Mo(110), with half a layer of O in threefold hollows (2×1), surface O atom (bonded to 3 Mo, and to Hf of the adsorbate; 0.2 Å above the adsorbate-free surface's top heavy atom; one of 2 alike) beside reacted Hf(NEt2)4 (split into C12H30HfN3 (on O) and C4H10N (on Mo)), coverage 0.55 per nm² by r2SCAN+rVV10 (remark: other products may be lower) → smallest bond length d(O–Mo) 2.05 Å, longest O–Mo bond length 2.16 Å, oxygen–hafnium bond distance to the adsorbate 2.40 Å